{"compound": "wurtzite AlN", "system": "K replacing Al (K_Al), charge +1, spin 3/2, about C3v symmetry, nucleus: N with 4 Al at 1.86 to 1.90 Å, 2.77 Å from the atom with the most spin, mean of 6 alike", "method": "r²SCAN on HSE06 geometries", "remark": "a state with opposed spins is lower; the ground state is unsure; in a test radical the isotropic part was over 25% off the all-electron value", "¹⁴N Fermi contact hyperfine constant [MHz]": 1.83, "¹⁴N anisotropic hyperfine constant b (A∥ = a + 2b) [MHz]": 1.01}
{"compound": "alpha-GaN", "system": "Pt replacing Ga (Pt_Ga), charge -1, spin 1, about C3v symmetry, nucleus: N with 4 Ga at 1.93 to 1.96 Å, 4.96 Å from the atom with the most spin, mean of 6 alike", "method": "PBEsol on HSE06 geometries", "¹⁴N Fermi contact hyperfine constant [MHz]": 2.60, "¹⁴N anisotropic hyperfine constant b (A∥ = a + 2b) [MHz]": 0.33, "¹⁴N nuclear quadrupole coupling constant [MHz]": -0.12, "integrated spin magnetization in the atom's Voronoi volume [electrons]": 0.013}